At the HSE06 at r2SCAN's lattice level, a Zn_Ga-O_P pair in zinc-blende GaP (defect charge 0, point group C3v) shows a mean O–Ga distance over 3 neighbors of the defect O atom in a 64-site cell with one k-point of 2.015 Å. At the DFT-r2SCAN level, Ge on Ga's site next to O on N's site in wurtzite GaN (P63mc) (charge 0, Cs symmetry) shows an average distance between the defect O atom and 3 neighboring Ga atoms of 1.888 Å and a net μ_spin of 0 μ_B.